Calculated properties

formula; space group; system; lab value; method; remark; surface energy per unit area [J m-2]
Mn₂Ni(013) slab; Pnma; -; -; r²SCAN; -; 1.80
Mn5Si3C; P63/mcm; (10-11) surface; -; r²SCAN; -; 1.72
Mn4RuIr2Ga; I-4m2; (001) surface; -; r²SCAN; -; 1.89
CdSe(310) slab; I432; -; -; r2SCAN+rVV10; -; 0.20
ScCuSi(213̄1) slab; P6̄2m; -; -; r²SCAN; -; 1.75
Li₄Mn₃Cr(PO₄)₄(110) slab; Pm; -; -; r²SCAN; -; 0.86
HgSb₂S(112̄0) slab; R3m; -; -; r2SCAN+rVV10; -; 0.40
In2Sb2S; R-3m; (01-12) surface; -; r2SCAN+rVV10; perhaps lowered by a distortion; 0.25
L21 ScAu₂Al(111) slab; -; -; -; r²SCAN; -; 1.24
Ca₂AlOsO₆(010) slab; P2₁/c; -; -; r²SCAN; -; 1.63
Li₃BP₂O₈(010) slab; P1̄; -; -; r²SCAN; -; 0.51
BaMg2Sb2; P-3m1; (01-11) surface; -; r²SCAN; -; 0.40
HfWSi(210) slab; Pnma; -; -; r²SCAN; -; 2.35
BiICl2; Cmcm; (011) surface; -; r2SCAN+rVV10; perhaps lowered by a distortion; 0.27
SrCaAg2Bi2; P21/m; (21-1) surface; -; r2SCAN+rVV10; -; 0.72
NaYbScS3; C2/m; (10-1) surface; -; r²SCAN; -; 0.48
Zr3P6O17F8; P21/m; (10-1) surface; -; r2SCAN+rVV10; -; 0.14
ThHf₂Fe₉(011̄8) slab; R3m; -; -; r²SCAN; -; 2.09
SiO₂(211) slab; I4̄3m; -; SiO2 (phase not stated): mean surface energy = 0.287 J/m² (surface free energy in vacuo); r²SCAN; may be polar; 1.33
BiSbCl₈(100) slab; Pnma; -; -; r2SCAN+rVV10; -; 0.10
wurtz-stannite Ag₂CdGeS₄(110) slab; -; -; -; r²SCAN; -; 0.28
Fe₉Si(101̄7) slab; R3̄m; -; -; r²SCAN; -; 2.49
LiCuMnSe2; P3m1; (01-12) surface; -; r²SCAN; -; 0.37
CsLi₂As(111) slab; I4₁/amd; -; -; r²SCAN; -; 0.25